DFT results

a (110)-oriented Cs3NiF7 surface [P4/mbm, #127] (terminated by a half-occupied layer of Cs2F2, with Cs beneath, from the bulk band edges) was studied in r2SCAN+U, where its electron affinity equals 4.67 eV. a (110)-oriented Mg3Sn2O7 surface [Cmc21, #36] (O-terminated, with Sn beneath, from the bulk band edges) was studied in DFT-HSE06, where its electron affinity equals 3.88 eV. Within DFT-r2SCAN, a (101)-oriented scheelite-type barium tungsten oxide surface [I41/a, #88] (Ba-terminated, with O beneath, from the bulk band edges) is found to have an electron affinity of 0.65 eV. a (101)-oriented AgZn2GaSe4 surface [I-42m, #121] (terminated by a half-occupied layer of Ag, with Se beneath, from the bulk band edges) was studied in DFT-HSE06, where its electron affinity equals 4.21 eV. A (100) slab of bismuth scandium oxide (BiScO3) [C2/m, #12] (O-terminated, with Bi beneath, from the bulk band edges) was studied in DFT-r2SCAN, where its electron affinity equals 2.47 eV. a (100)-oriented Mn(OH)Cl surface [Pnma, #62] (OHCl-terminated, with Mn beneath, from the bulk band edges) was studied in DFT-HSE06, where its electron affinity equals 2.18 eV. Within r2SCAN+rVV10, a (011) slab of potassium tetrathioarsenate (K3AsS4) [Pnma, #62] (terminated by a half-occupied layer of S, with S beneath, from the bulk band edges) is found to have an electron affinity of 3.23 eV. Within DFT-HSE06, a (101)-oriented TiSn2O6 surface [P42/mnm, #136] (O-terminated, with SnO beneath, from the bulk band edges) is found to have an electron affinity of 4.62 eV. Within DFT-HSE06, a (001)-oriented MgCdZn2O4 surface [I-42m, #121] (terminated by a half-occupied layer of Zn, with 2 O beneath, from the bulk band edges) is found to have an electron affinity of 3.95 eV. a (210)-oriented ordered AlSb0.25As0.75 surface [P-43m, #215] (Al-terminated, with SbAs beneath, from the bulk band edges) was studied in DFT-HSE06, where its electron affinity equals 3.93 eV. Within DFT-HSE06, a (100)-oriented perovskite calcium manganese oxide surface [Pnma, #62] (terminated by 2 O, with Ca beneath, from the bulk band edges) is found to have an electron affinity of 5.08 eV. Within DFT-HSE06, a (110)-oriented Al2TeSe2 surface [I41md, #109] (terminated by a half-occupied layer of Se, with Al beneath, from the bulk band edges) is found to have an electron affinity of 2.72 eV. Within DFT-HSE06, a (101)-oriented MgNiSnO4 surface [Imma, #74] (terminated by a half-occupied layer of Ni, with Mg beneath, from the bulk band edges) is found to have an electron affinity of 1.84 eV. a (11-1)-oriented Mg2ZrO4 surface [C2/m, #12] (O-terminated, with O and Mg beneath, from the bulk band edges) was studied in DFT-HSE06, where its electron affinity equals 1.49 eV. Within DFT-HSE06, a (10-14)-oriented 9R-barium manganese trioxide surface (terminated by a half-occupied layer of O, with Mn beneath, from the bulk band edges) is found to have an electron affinity of 3.31 eV. Within DFT-r2SCAN, a (10-11)-oriented Ba3Mn2IrO9 surface [R-3m, #166] (terminated by a half-occupied layer of BaO, with Ba beneath, from the bulk band edges) is found to have an electron affinity of 3.04 eV. Within DFT-HSE06, a (0001)-oriented ZnCrF6 surface [R-3, #148] (terminated by a half-occupied layer of Zn, with 3 F beneath, from the bulk band edges) is found to have an electron affinity of 7.94 eV. a (100)-oriented PtAuF6 surface [P-1, #2] (terminated by a half-occupied layer of AuF2, with F beneath, from the bulk band edges) was studied in DFT-r2SCAN, where its electron affinity equals 7.31 eV. A (100) slab of selenium disulphide (SeS2) [P1, #1] (S-terminated, with S and S beneath, from the bulk band edges) was studied in DFT-HSE06, where its electron affinity equals 3.76 eV. The (30-1) surface of CdZnTe2 [Cm] (ending in CdTe (out of CdZnTe2) over CdZnTe2, from the bulk band edges) was studied in r2SCAN+rVV10, where its electron affinity equals 3.99 eV. The (001) surface of matlockite-type BaClF [P4/nmm] (ending in Cl over Ba, from the bulk band edges) was studied in DFT-r2SCAN, where its electron affinity equals 1.78 eV. A (10-1) slab of barium diselenide (BaSe2) [C2/c, #15] (Se-terminated, with Ba beneath, from the bulk band edges) was studied in r2SCAN+rVV10, where its electron affinity equals 3.99 eV. The (110) surface of alpha-Cu2P2O7 [C2/c] (ending in 3 O over Cu, from the bulk band edges) was studied in DFT-HSE06, where its electron affinity equals 3.72 eV. Within DFT-r2SCAN, a (0001)-oriented BaTa2V2O11 surface [R-3m, #166] (terminated by a half-occupied layer of Ba, with O beneath, from the bulk band edges) is found to have an electron affinity of 2.57 eV.